Simulation summary

the W adatom on Si/W-terminated C11b WSi2(110), ideal cut / PBEsol + transition-state theory with r2SCAN vibrations (remark: the same calculation in r2SCAN missed its lab check on pure metals' adatoms; its lowest form is W on Si's site plus Si adatom; this ideal face wouldn't be stable in equilibrium) / log10 D of the defect itself, not weighted by its concentration, in cm²/s at 300 °C across [$\bar{1}$10] -21.9
the gas-phase insertion SiCl4 + GeH2 → GeH2ClSiCl3 / PW6B95-D3(BJ)//ωB97X-D3(BJ) / ΔH of reaction at 298 K -150.4 kJ mol⁻¹
second transition state in the aqueous cleavage of the Si-O bond of Si(CH=CH2)(CH3)2-OSiH3 (a cluster model of a silylated oxide or low-k film) by water (helped by H3PO4), 3 further explicit waters, etchant at 1 mol/L, associative path; at this point: Si-O breaks and 2 H transfers / B3LYP-D4/C-PCM / Si–O distance to the leaving group 2.262 Å / magnitude of the imaginary wavenumber 80 cm-1
bare β-Ga2O3(010), reaction TiCl4 → TiCl3* + Cl* (dissociative adsorption), 1.37 nm² cell / r2SCAN+rVV10 (remark: other bonds change too; the saddle covers only a later part of the step) / net Bader charge of the reacting Ga atom at the saddle point 1.88 e / net Bader charge of the reacting O atom at the saddle point -1.26 e / net Bader charge of the reacting Ti atom at the saddle point 2.16 e / net Bader charge of the reacting Cl atom at the saddle point -0.59 e
surface-bound CHC on the (100) facet of iridium, 1.19 nm² cell / rev-vdW-DF2 / adlayer formation energy per adsorbate at 0.8/nm², with gaseous CH$_{4}$ and H$_{2}$ as reference states 1.64 eV / adlayer formation energy per adsorbate at 3.4/nm², with gaseous CH$_{4}$ and H$_{2}$ as reference states 1.66 eV / adlayer formation energy per adsorbate at 5.0/nm², with gaseous CH$_{4}$ and H$_{2}$ as reference states 1.78 eV / adlayer formation energy per adsorbate at 6.7/nm², with gaseous CH$_{4}$ and H$_{2}$ as reference states 1.96 eV / adlayer formation energy per adsorbate at 7.6/nm², with gaseous CH$_{4}$ and H$_{2}$ as reference states 2.23 eV / adlayer formation energy per adsorbate at 8.4/nm², with gaseous CH$_{4}$ and H$_{2}$ as reference states 2.52 eV
LaCl3(10-10), reaction La(N2H4)* + 3 Cl* → La vacancy + LaCl3(N2H4)(g) at a top La atom (originally bonded to 8 Cl), 1.96 nm² cell / r2SCAN+rVV10 (remark: not checked against measurements) / etch product desorption energy 4.87 eV
cleavage of the Si–O bond by HF in water for the Si(OH)$_{3}$-OSi(OH)$_{3}$ cluster model of SiO$_{2}$, 6 further explicit waters, etchant at 1 mol/L, associative path / PBE0-D3(BJ)/SMD//B3LYP-D4 (remark: this method missed its lab check) / activation free energy at 25 °C (largest rise from the reactants or any earlier minimum) 42.7 kJ mol⁻¹ / log₁₀(k$_{TST}$/s⁻¹) per bond (25 °C, [etchant] = 1 M) 5.3
Si-N bond-breaking step in wet etching of SiCN (modeled by the SiF$_{3}$-NHSi(CH$_{3}$)$_{3}$ cluster) by liquid water, 3 further explicit waters, in pure water, associative path / ωB97M-V/SMD//B3LYP-D4 (remark: this method missed its lab check) / Gibbs energy change ΔG for forming the prereaction complex from the separated reactants at 25 °C 22.6 kJ mol⁻¹ / free energy of the Si–O bond-forming transition state TS1 relative to the isolated reactants at 25 °C 26.2 kJ mol⁻¹ / free energy of intermediate 1 (adduct) at 25 °C with respect to the separated reactants 15.4 kJ mol⁻¹ / second-intermediate free energy referenced to the free reactants (adduct, 25 °C) 25.8 kJ mol⁻¹ / relative Gibbs energy of intermediate 3 (adduct, 25 °C, separated reactants = 0) -22.1 kJ mol⁻¹ / G$_{rel}$ of the product complex (25 °C, reference: infinitely separated reactants) -59.8 kJ mol⁻¹